According to DFT-HSE06, orthorhombic Mo4O11 (Pnma) has a net magnetization of 0.02 μB/atom. At the r2SCAN+rVV10 level, CaY intermetallic (R-3m) (remark: the magnetic order is undecided) shows a net magnetization of 0.32 μB/atom. At the DFT-r2SCAN level, ZrFeIr (Imma) shows a net magnetization of 0.00 μB/atom. At the DFT-r2SCAN level, Sr9Pb3O2 (strontium lead oxide) (P-3m1) shows a net magnetization of 0.00 μB/atom. At the DFT-r2SCAN level, Er2OsAl4Si2 (erbium osmium aluminum silicide) (I4/mmm) (remark: 4f moments left out) shows a net magnetization of 0.00 μB/atom. At the r2SCAN+rVV10 level, PbSnTe2 (lead tin telluride) (R-3m) shows a net magnetization of 0.00 μB/atom. At the DFT-PBEsol level, B2 ScIr (Pm-3m) shows a net magnetization of 0.00 μB/atom. At the r2SCAN+rVV10 level, fcc gold shows a net magnetization of 0.00 μB/atom. According to DFT-r2SCAN, Fe2NiB (iron nickel boride) (I-4) has a net magnetization of 1.38 μB/atom. According to DFT-r2SCAN, Co4Ga3Pb intermetallic (R-3m) has a net magnetization of 0.00 μB/atom. At the DFT-r2SCAN level, Cu3TaTeSe2S (Cm) shows a net magnetization of 0.00 μB/atom. At the r2SCAN+rVV10 level, SrMg6Zn2 intermetallic (P4/mmm) shows a net magnetization of 0.00 μB/atom. At the r2SCAN+rVV10 level, Nd2NCl3 (Pbcn) (remark: 4f moments left out) shows a net magnetization of 0.00 μB/atom. According to DFT-PBEsol, MgIrO4 (magnesium iridium oxide) (P2/c) has a net magnetization of 0.00 μB/atom. At the DFT-r2SCAN level, SmPtGa4 intermetallic (Cmcm) (remark: 4f moments left out) shows a net magnetization of 0.00 μB/atom. In experiments on MnP (Pnma), the saturation moment per atom is 0.6 μB (low-temperature saturation value). According to DFT-r2SCAN, orthorhombic MnP (Pnma) has a net magnetization of 0.00 μB/atom.